Calculated properties

According to r²SCAN+U, CrMg2Nb2O8 in P-1, No. 2 has a largest atomic moment of 3.02 μB, a magnetisation of 0.00 T and a lead of parallel spins over the best other order of -21.8 meV per magnetic atom. At the r²SCAN+rVV10 level, Li8Ag4BiSb3 in P-43m shows a density of 6.06 g/cm³, an energy above competing phases of 28 meV/atom and a cohesive energy of 2.75 eV/atom. At the DFT-r2SCAN level, K3Cu2MgF9 in Cmcm shows a net magnetic moment of 0.00 μB/atom. At the r²SCAN with independent particles and HSE06's gap, at 633 nm level, Al4C4Mg3S in P63/mmc, No. 194 (gap: HSE06, wavelength: 633, thickness: 500) shows a refractive index at 633 nm, if that lies below the direct gap of 2.66 and a birefringence at 633 nm, if that lies below the direct gap of 0.162. According to DFT-HSE06, BO4Pa in I41/amd, No. 141 has a calculated band gap of 4.27 eV. According to DFT-r2SCAN, LiS4Ti3 in P-3m1, No. 164 has a formation energy of -1.61 eV/atom. According to DFT-r2SCAN, W2MoB6 in Cmcm has a net magnetic moment of 0.00 μB/atom. According to r²SCAN+rVV10, Al2BiP in I-42d, No. 122 has a volume of 25.4 Å³/atom.